Calculated properties

| Compound | Space group | System | Theory | Remark | Result | experimental value |
|---|---|---|---|---|---|---|
| intermetallic ZrCu₂Ag | #225 | - | DFT-LDA | doubtful: it includes the strain energy of another functional's geometry | ΔEf -0.1 eV per atom | - |
| La₂TiNiS₆ (lanthanum titanium nickel sulfide) | #225 | - | SevenNet-l3i5 (machine-learned potential) | - | lowest optical phonon frequency at Γ (imaginary shown as negative) -148.7 cm-1 | - |
| Cu₂ZnSiO₄ | #164 | - | SevenNet-l3i5 (machine-learned potential) | - | G_VRH 34.92 GPa; Young's modulus E in the Hill approximation 97.28 GPa; elastic constant C11 189.5 GPa; elastic constant C12 105.5 GPa; elastic constant C13 117.6 GPa; elastic constant C33 368.4 GPa | - |
| In₂GaAlO₆ (indium gallium aluminum oxide) | #8 | - | SevenNet-l3i5 (machine-learned potential) | - | G_VRH 30.07 GPa; Young's modulus E in the Hill approximation 82.53 GPa; ν (Hill average) 0.372; speed of sound (longitudinal, polycrystalline) 5.105 km/s; polycrystalline shear wave velocity 2.304 km/s; Debye temperature from elastic constants 334.4 K | - |
| LiVSe₂ (lithium vanadium selenide) | #166 | at 4 GPa | DFT (PBEsol) | - | relative volume change -6.038 % | - |
| WTe₂ (tungsten ditelluride) | - | 2D form | LAK | - | IP 4.7 eV | - |
| ordered Mg₀.₅Zn₀.₅Se | #115 | +1% biaxial strain in the (100) plane | PET-MAD-S 1.6 (machine-learned potential) | - | volume 25 Å³ per atom | - |
| SrPbHf₂O₆ (strontium lead hafnium oxide) | #38 | - | DFT (PBE) | - | reciprocal of the direction-averaged inverse hole effective mass 0.635 m₀ | - |
| 14H-silicon carbide | #156 | +1.6% biaxial strain in the (0001) plane, other dimensions held | DFT (PBEsol) | - | reciprocal of the direction-averaged inverse hole effective mass 0.502 m₀; average in-plane stress (σxx + σyy)/2 (tensile > 0) 9.070 GPa | SiC (6H, P63mc): hole mass = 1 m_e (p-type, Hall measurements) |
| InAl₂B₂N₅ | #160 | - | DFT (PBEsol) | doubtful | static dielectric constant κ 14 | - |
| ordered Mg₀.₄Zn₀.₆O | #166 | at 3 GPa | DFT (PBE) | - | calculated bandgap energy 1.7 eV | Mg0.4Zn0.6O (alloy, wurtzite, P63mc): optical gap = 4.35 eV (film, 298 K, direct-gap plot, excitonic edge, barrier layer, optical transmittance) |
| AgCuAl | Imm2 | - | DFT (PBEsol) | - | polycrystalline shear wave velocity 2.203 km/s; Debye temperature from elastic constants 305.7 K | - |